At the r²SCAN level, BaNi2In (space group R-3m) shows an electrons per atom (filled shells, Ba 5p) of 6.0, a band centre from the Fermi level (filled shells, Ba 5p) of -13.90 eV, an electrons per atom (filled shells, Ni 3d) of 9.0, a band centre from the Fermi level (filled shells, Ni 3d) of -1.51 eV, an electrons per atom (filled shells, In 5s) of 1.4 and a band centre from the Fermi level (filled shells, In 5s) of -6.14 eV.

At the r²SCAN level, Sr2Pd6BiP (space group Pmmn) shows an electrons per atom (filled shells, Pd 4d) of 9.4, a band centre from the Fermi level (filled shells, Pd 4d) of -2.86 eV, an electrons per atom (filled shells, Bi 6s) of 1.7, a band centre from the Fermi level (filled shells, Bi 6s) of -11.60 eV, an electrons per atom (filled shells, Bi 6p) of 3.8 and a band centre from the Fermi level (filled shells, Bi 6p) of -3.07 eV.

According to r²SCAN, Ag2ZnO2 (space group P43212) has an electrons per atom (filled shells, Ag 4d) of 9.8, a band centre from the valence band top (filled shells, Ag 4d) of -3.46 eV, an electrons per atom (filled shells, Zn 3d) of 9.9, a band centre from the valence band top (filled shells, Zn 3d) of -5.21 eV, an electrons per atom (filled shells, O 2p) of 5.2 and a band centre from the valence band top (filled shells, O 2p) of -3.55 eV.

At the r²SCAN level, LaMoO4F (space group P2_1/c) shows an electrons per atom (filled shells, O 2p) of 4.7, a band centre from the valence band top (filled shells, O 2p) of -1.66 eV, an electrons per atom (filled shells, F 2p) of 5.5 and a band centre from the valence band top (filled shells, F 2p) of -1.97 eV.

According to r²SCAN, Ti2Ni3Pd3 (space group Pmmm) has an electrons per atom (filled shells, Ti 3d) of 2.8, a band centre from the Fermi level (filled shells, Ti 3d) of -3.22 eV, an electrons per atom (filled shells, Ni 3d) of 8.9, a band centre from the Fermi level (filled shells, Ni 3d) of -2.30 eV, an electrons per atom (filled shells, Pd 4d) of 9.2 and a band centre from the Fermi level (filled shells, Pd 4d) of -4.38 eV.

According to r²SCAN, Y6InGa2 (space group Immm) has an electrons per atom (filled shells, Ga 4s) of 1.1, a band centre from the Fermi level (filled shells, Ga 4s) of -6.33 eV, an electrons per atom (filled shells, Ga 4p) of 2.6 and a band centre from the Fermi level (filled shells, Ga 4p) of -1.74 eV.

According to r²SCAN, La2Pt3InSi4 (space group P-4m2) has an electrons per atom (filled shells, In 5s) of 0.9, a band centre from the Fermi level (filled shells, In 5s) of -7.14 eV, an electrons per atom (filled shells, In 5p) of 2.1, a band centre from the Fermi level (filled shells, In 5p) of -4.48 eV, an electrons per atom (filled shells, Si 3p) of 2.8 and a band centre from the Fermi level (filled shells, Si 3p) of -3.79 eV.

According to r²SCAN, Ba3Bi2TeO9 (space group P-3c1) has an electrons per atom (filled shells, Ba 5p) of 5.9, a band centre from the valence band top (filled shells, Ba 5p) of -11.68 eV, an electrons per atom (filled shells, Bi 6s) of 1.7, a band centre from the valence band top (filled shells, Bi 6s) of -8.07 eV, an electrons per atom (filled shells, Bi 6p) of 1.4 and a band centre from the valence band top (filled shells, Bi 6p) of -4.17 eV.

At the r²SCAN level, Ag14Sn2Se9 (space group P-1) shows an electrons per atom (filled shells, Ag 4d) of 9.8, a band centre from the valence band top (filled shells, Ag 4d) of -4.00 eV, an electrons per atom (filled shells, Sn 5s) of 1.8, a band centre from the valence band top (filled shells, Sn 5s) of -5.97 eV, an electrons per atom (filled shells, Sn 5p) of 1.9 and an electrons per atom (filled shells, Se 4p) of 4.8.

According to r2SCAN+U, TlCuZrF7 (space group Cmcm) has an electrons per atom (filled shells, Tl 6s) of 1.9, a band centre from the valence band top (filled shells, Tl 6s) of -1.30 eV, an electrons per atom (filled shells, Tl 6p) of 0.3, a band centre from the valence band top (filled shells, Tl 6p) of -2.95 eV, an electrons per atom (filled shells, Cu 3d) of 9.1 and a band centre from the valence band top (filled shells, Cu 3d) of -2.92 eV.

At the r²SCAN level, VSbO4 (space group Pnna) shows an electrons per atom (filled shells, O 2p) of 4.8 and a band centre from the valence band top (filled shells, O 2p) of -3.53 eV.

According to r²SCAN, MgPd3 (space group I4/mmm) has an electrons per atom (filled shells, Pd 4d) of 9.5 and a band centre from the Fermi level (filled shells, Pd 4d) of -2.54 eV.

According to r2SCAN+rVV10, C13H14BN3O (space group P1) has an electrons per atom (filled shells, C 2p) of 2.8, a band centre from the valence band top (filled shells, C 2p) of -3.93 eV, an electrons per atom (filled shells, H 1s) of 0.7, a band centre from the valence band top (filled shells, H 1s) of -4.91 eV, an electrons per atom (filled shells, B 2p) of 1.8 and a band centre from the valence band top (filled shells, B 2p) of -5.81 eV.

At the r²SCAN level, ordered PtIn0.5Ga0.5 (space group P2_1/m) shows an electrons per atom (filled shells, Pt 5d) of 9.0, a band centre from the Fermi level (filled shells, Pt 5d) of -3.50 eV, an electrons per atom (filled shells, In 5s) of 1.2, a band centre from the Fermi level (filled shells, In 5s) of -5.75 eV, an electrons per atom (filled shells, In 5p) of 1.8 and a band centre from the Fermi level (filled shells, In 5p) of -3.80 eV.

According to r²SCAN, Sc2NiPt2Zn (space group Ibam) has an electrons per atom (filled shells, Sc 3d) of 1.8, a band centre from the Fermi level (filled shells, Sc 3d) of -2.55 eV, an electrons per atom (filled shells, Ni 3d) of 8.9, a band centre from the Fermi level (filled shells, Ni 3d) of -1.45 eV, an electrons per atom (filled shells, Pt 5d) of 9.1 and a band centre from the Fermi level (filled shells, Pt 5d) of -3.89 eV.

According to r²SCAN, Sc3NiPt2In3 (space group P-62m) has an electrons per atom (filled shells, In 5s) of 1.2, a band centre from the Fermi level (filled shells, In 5s) of -5.99 eV, an electrons per atom (filled shells, In 5p) of 2.5 and a band centre from the Fermi level (filled shells, In 5p) of -2.84 eV.